DFT results

## 4H-carborundum, Si-on-C antisite next to a C vacancy, kk configuration on C sites, total magnetic moment 1 μ_B for q = -1 and 0 μ_B for q = -2
r²SCAN results
remark: the same atoms are lower as another defect; it has rearranged away from the named sites; the carrier changes its orbital on the way; one vibration describes it poorly; such barriers missed their lab check, and real ones can be far lower
classical electron trapping barrier from configuration-coordinate potential energy curves, defect charge -1 before capture: 0.38 eV
Marcus-theory energy barrier to electron capture, initial charge -1: 0.07 eV
Marcus barrier for hole capture in charge state -2: 1.44 eV

## amorphous-phase GeSe2, one He atom, lowest-energy solute site in one amorphous cell, centred 3.35 Å from the nearest atom of the solute-free host, minimum solute–host separation r(He–Se) = 3.37 Å
rev-vdW-DF2 on r²SCAN+rVV10 geometries results
remark: not checked against measurements; a learned potential made the glass
solution energy (relative to the free gas, negative if bound): -0.03 eV